Calculated properties

Calculations on amorphous SiOₓ (x = 1.5) containing one interstitial W atom (charge +1, Fermi level at mid-gap, mean over cells' lowest sites) with PBEsol on r2SCAN geometries (remark: not checked against measurements; the glass is a bond-switching model) yield a heat of solution relative to bulk W of 5.40 eV and a formation energy with μ_W set to the energy of an isolated W atom of -3.75 eV. Calculations on F at a vacancy trap on the Si sublattice of Ti5Si3 (space group #193) (F next to 3 Ti, including the vacancy's formation, F taken from HF with release of H2, removed Si referred to the pure element) with r2SCAN+rVV10 on rescaled r2SCAN geometries (remark: not checked against measurements) yield a heat of solution without zero-point correction of 2.51 eV and a ZPE-corrected solution energy (ZPE from r2SCAN) of 2.44 eV. With r²SCAN, we obtain for a tantalum-for-silicon substitution (Ta_Si) in RhSi (space group #62) (rich limits set by the pure elements or spontaneous vacancies, ignoring other compounds) (remark: not checked against measurements) a solution energy of Ta under Rh-rich conditions, relative to bulk Ta of 0.45 eV and a solution energy of Ta under Si-rich conditions, relative to bulk Ta of 2.15 eV. With PBE0-D3(BJ) on r2SCAN+rVV10 geometries, we obtain for one NO molecule in TiSi2O6 in non-crystalline form (at one cell's lowest site, centred 2.79 Å from the nearest atom of the undisturbed glass, closest contact N to Ti 2.64 Å) (remark: not checked against measurements; a learned potential made the glass; the search can miss sites where the gas takes an electron or reacts) a dissolution energy (referenced to the free gas, negative if favorable) of -0.34 eV. With RPBE on rescaled r2SCAN geometries, we obtain for oxygen in an interstitial position (O_i) in ZrN (space group #225) (most stable site, O next to 4 Zr and 4 N, O taken from O2 gas) (remark: not checked against measurements) a heat of solution without zero-point correction of -0.15 eV and a ZPE-corrected solution energy (ZPE from r2SCAN) of -0.07 eV. With rev-vdW-DF2 on r2SCAN+rVV10 geometries, we obtain for one H2 molecule in amorphous Na2Si2O5 (at one cell's lowest site, centred 2.57 Å from the nearest atom of the undisturbed glass, closest contact H to Na 2.51 Å) (remark: not checked against measurements; a learned potential made the glass) a dissolution energy (referenced to the free gas, negative if favorable) of -0.16 eV. Calculations on a platinum-for-nitrogen substitution (Pt_N) in VN (space group #187) (rich limits set by the pure elements or spontaneous vacancies, ignoring other compounds) with RPBE on r2SCAN geometries (remark: not checked against measurements; may not be converged with the cell's size) yield a solution energy of Pt under V-rich conditions, relative to bulk Pt of 6.89 eV and a solution energy of Pt under N-rich conditions, relative to bulk Pt of 8.84 eV. Calculations on interstitial Co in amorphous Zr2Al2O7 (charge +3, Fermi level at mid-gap, mean over cells' lowest sites) with r²SCAN (remark: not checked against measurements; a learned potential made the glass) yield a heat of solution relative to bulk Co of 1.97 eV and a formation energy with μ_Co set to the energy of an isolated Co atom of -2.66 eV. With optB86b-vdW on r2SCAN geometries, we obtain for an iron-for-ruthenium substitution (Fe_Ru) in Ru2Al3 (space group #139) (remark: not checked against measurements) a heat of solution of iron (references: bulk Fe and bulk Ru) of 1.24 eV. Calculations on palladium in an interstitial position (Pd_i) in Ta (space group #136) with PBEsol on r2SCAN geometries (remark: not checked against measurements) yield a dissolution energy of Pd, referenced to bulk Pd of 2.45 eV. With PBEsol on r2SCAN geometries, we obtain for a beryllium-for-nitrogen substitution (Be_N) in MoN (space group #62) (rich limits set by the pure elements or spontaneous vacancies, ignoring other compounds) (remark: not checked against measurements; the perfect host can distort, which makes this less sure) a solution energy of Be under Mo-rich conditions, relative to bulk Be of 1.72 eV and a solution energy of Be under N-rich conditions, relative to bulk Be of 2.79 eV. With PBEsol on r2SCAN geometries, we obtain for interstitial Ta in amorphous W50Si20N30 (relaxed from the largest voids, mean over sites) (remark: not checked against measurements; a learned potential made the glass; an estimate, as the glass settled further at some sites) a heat of solution relative to bulk Ta of -1.12 eV.